Simulation summary

Ca5Ge3O11 (P-1) | r2SCAN | c_V(298 K): 0.612 J/(g K)
GaO (#44) | r2SCAN | c_V(298 K): 0.452 J/(g K)
BaGeTeO₆ (#149) | r2SCAN | c_V(298 K): 0.379 J/(g K)
ZrSrGe₂O₇ (#5) | r2SCAN | c_V(298 K): 0.470 J/(g K)
Al₂Se₂S (#44) | r2SCAN+rVV10 | c_V(298 K): 0.447 J/(g K)
ilmenite-type TiZnO₃ (#148) | r2SCAN | c_V(298 K): 0.590 J/(g K)
Cr₂ZnO₄ (#227) | r2SCAN+U | c_V(298 K): 0.540 J/(g K)
ZnS (#156) | r2SCAN | c_V(298 K): 0.462 J/(g K)